Computed values

gas-phase dissociative ionization e⁻ + HfCpF3 → HfF3 + Cp⁺ + 2 e⁻ / ωB97M-V//ωB97X-D3(BJ) (remark: not checked against measurements) / thermochemical threshold at 0 K 12.75 eV
gas-phase dissociative ionization e⁻ + GeMe3(OMe) → GeMe2(OMe) + CH3⁺ + 2 e⁻ / B2GP-PLYP-D3(BJ)//ωB97X-D3(BJ) (remark: not checked against measurements) / thermochemical threshold at 0 K 13.14 eV
the gas-phase ion-pair formation e⁻ + HfCl2(OiPr) → HfCl(OiPr)⁺ + Cl⁻ + e⁻ / PBE0-D3(BJ)//ωB97X-D3(BJ) (remark: not checked against measurements) / thermochemical threshold at 0 K 8.23 eV
gas-phase dissociative electron attachment e⁻ + Ru(EtCp)(CO) → Ru(CO)⁻ + EtCp / PBE0-D3(BJ)//ωB97X-D3(BJ) (remark: not checked against measurements) / thermochemical threshold at 0 K 2.46 eV
gas-phase ion-pair dissociation e⁻ + HfF$_{4}$(CO) → HfF$_{3}$(CO)⁺ + F⁻ + e⁻ / PBE0-D3(BJ)//ωB97X-D3(BJ) (remark: not checked against measurements) / thermochemical threshold at 0 K 10.42 eV
gas-phase dissociative electron attachment e⁻ + BMe(NMe2)2 → BMe(NMe2)⁻ + NMe2 / PBE0-D3(BJ)//ωB97X-D3(BJ) (remark: not checked against measurements) / thermochemical threshold at 0 K 4.70 eV
gas-phase dissociative electron attachment e⁻ + TiCp(NMe2) → TiCp + NMe2⁻ / ωB97M-V//ωB97X-D3(BJ) (remark: not checked against measurements; a ground state's spin is unsure) / thermochemical threshold at 0 K 3.21 eV
the gas-phase dissociative electron attachment e⁻ + SiF3(OMe) → SiF2(OMe)⁻ + F / PBE0-D3(BJ)//ωB97X-D3(BJ) (remark: not checked against measurements) / thermochemical threshold at 0 K 4.84 eV
gas-phase dissociative electron attachment e⁻ + BaMe → Ba + CH3⁻ / B2GP-PLYP-D3(BJ)//ωB97X-D3(BJ) (remark: not checked against measurements) / thermochemical threshold at 0 K 1.78 eV
the gas-phase dissociative electron attachment e⁻ + MoOBr → MoBr⁻ + O / ωB97M-V//ωB97X-D3(BJ) (remark: not checked against measurements) / thermochemical threshold at 0 K 4.75 eV
the gas-phase dissociative electron attachment e⁻ + BMe2(OCH2CF3) → BMe2⁻ + OCH2CF3 / ωB97M-V//ωB97X-D3(BJ) (remark: not checked against measurements) / thermochemical threshold at 0 K 5.89 eV
dissociative electron ionisation of an isolated TeBr(NH$_{2}$) molecule giving neutral Te(NH$_{2}$), Br⁺ and 2 outgoing electrons / PBE0-D3(BJ)//ωB97X-D3(BJ) (remark: not checked against measurements) / thermochemical threshold at 0 K 14.08 eV
dissociative electron attachment to gas-phase BH$_{2}$(CO) yielding BH(CO)⁻ + H / r2SCAN-D4//ωB97X-D3(BJ) (remark: not checked against measurements) / thermochemical threshold at 0 K 2.65 eV
the gas-phase dissociative electron attachment e⁻ + IrCl(CO) → IrCl⁻ + CO / B2GP-PLYP-D3(BJ)//ωB97X-D3(BJ) (remark: not checked against measurements; a ground state's spin is unsure) / thermochemical threshold at 0 K 0.86 eV
gas-phase dipolar dissociation GeH$_{3}$(NiPr$_{2}$) + e⁻ → GeH$_{3}$⁻ + NiPr$_{2}$⁺ (rearranged) + e⁻ / PBE0-D3(BJ)//ωB97X-D3(BJ) (remark: not checked against measurements) / thermochemical threshold at 0 K 6.38 eV
BH(AsH$_{3}$) + H⁻ channel of DEA to gaseous BH$_{2}$(AsH$_{3}$) / PBE0-D3(BJ)//ωB97X-D3(BJ) (remark: not checked against measurements; a ground state's spin is unsure; a species has a lower, rearranged form; the neutral has a lower form) / thermochemical threshold at 0 K 3.55 eV
the gas-phase ion-pair formation e⁻ + HfCpF2 → HfCpF⁺ + F⁻ + e⁻ / CCSD(T)//ωB97X-D3(BJ) (remark: not checked against measurements) / thermochemical threshold at 0 K 9.95 eV
gas-phase ion-pair dissociation e⁻ + SeO$_{2}$F → SeO$_{2}$⁺ + F⁻ + e⁻ / r2SCAN-D4//ωB97X-D3(BJ) (remark: not checked against measurements) / thermochemical threshold at 0 K 10.26 eV
gas-phase dissociative electron attachment e⁻ + Mo(EtCp)(CO) → Mo(CO)⁻ + EtCp / PBE0-D3(BJ)//ωB97X-D3(BJ) (remark: not checked against measurements; a ground state's spin is unsure) / thermochemical threshold at 0 K 3.24 eV
dissociative electron attachment to gas-phase GeH$_{3}$(SiH$_{3}$) yielding GeH$_{2}$(SiH$_{3}$)⁻ + H / PBE0-D3(BJ)//ωB97X-D3(BJ) (remark: not checked against measurements) / thermochemical threshold at 0 K 1.40 eV
dissociative electron attachment to gas-phase Se(SiH$_{3}$) giving SiH$_{3}$⁻ and Se / r2SCAN-D4//ωB97X-D3(BJ) (remark: not checked against measurements) / thermochemical threshold at 0 K 1.88 eV
the gas-phase ion-pair formation e⁻ + Rh(NMe2) → Rh⁺ + NMe2⁻ + e⁻ / B2GP-PLYP-D3(BJ)//ωB97X-D3(BJ) (remark: not checked against measurements; an atom's spin-orbit lowering may be too small) / thermochemical threshold at 0 K 9.14 eV
gas-phase dissociative ionization e⁻ + InMe2(NH3) → InMe(NH3)⁺ + CH3 + 2 e⁻ / PBE0-D3(BJ)//ωB97X-D3(BJ) (remark: not checked against measurements) / thermochemical threshold at 0 K 7.74 eV
dissociative electron ionisation of an isolated OsOCl molecule giving neutral OsO, Cl⁺ and 2 outgoing electrons / B2GP-PLYP-D3(BJ)//ωB97X-D3(BJ) (remark: not checked against measurements; a ground state's spin is unsure; lacks the spin-orbit correction) / thermochemical threshold at 0 K 17.39 eV
the gas-phase dissociative ionization e⁻ + Fe(OH) → Fe + OH⁺ + 2 e⁻ / CCSD(T)//ωB97X-D3(BJ) (remark: not checked against measurements; a ground state's spin is unsure) / thermochemical threshold at 0 K 16.39 eV
gas-phase dissociative ionization e⁻ + Y(EtCp)2 → Y(EtCp)⁺ (rearranged) + EtCp + 2 e⁻ / B2GP-PLYP-D3(BJ)//ωB97X-D3(BJ) (remark: not checked against measurements) / thermochemical threshold at 0 K 9.51 eV
Si(SiH$_{3}$)F + F⁻ channel of DEA to gaseous Si(SiH$_{3}$)F$_{2}$ / r2SCAN-D4//ωB97X-D3(BJ) (remark: not checked against measurements) / thermochemical threshold at 0 K 2.38 eV
gas-phase dissociative ionization e⁻ + P(OMe) → P + OCH3⁺ (rearranged) + 2 e⁻ / CCSD(T)//ωB97X-D3(BJ) (remark: not checked against measurements) / thermochemical threshold at 0 K 10.34 eV
dissociative electron ionisation of an isolated HfH$_{3}$(SH) molecule into HfH$_{3}$⁺, neutral SH and 2 outgoing electrons / ωB97M-V//ωB97X-D3(BJ) (remark: not checked against measurements) / thermochemical threshold at 0 K 11.64 eV
gas-phase DEA reaction MnBr(CO)5 + e⁻ → Mn(CO)5 + Br⁻ / PBE0-D3(BJ)//ωB97X-D3(BJ) (remark: not checked against measurements) / thermochemical threshold at 0 K -0.60 eV
gas-phase dissociative ionization e⁻ + GaCl2(OPh) → GaCl2 + OPh⁺ + 2 e⁻ / r2SCAN-D4//ωB97X-D3(BJ) (remark: not checked against measurements) / thermochemical threshold at 0 K 11.47 eV
reaction RuF2Cl(g) + e⁻ → RuFCl⁺(g) + F(g) + 2e⁻ / ωB97M-V//ωB97X-D3(BJ) (remark: not checked against measurements) / thermochemical threshold at 0 K 13.46 eV